With r2SCAN, we obtain for an O atom (bonded to 1 In and 3 Zn; 3.12 Å from the defect) at an O vacancy (charge +2; the missing O was bonded to 1 Ga and 3 Zn; nearest metals Zn at 2.1 Å, Zn at 2.6 Å, Zn at 2.7 Å, Ga at 2.9 Å and In at 3.5 Å) in amorphous InGaZnO4 (a-InGaZnO4) (remark: such values missed their lab check; a learned potential made the glass) a quadrupole coupling C_Q of ¹⁷O of -1.76 MHz and a field-gradient asymmetry η of 0.85.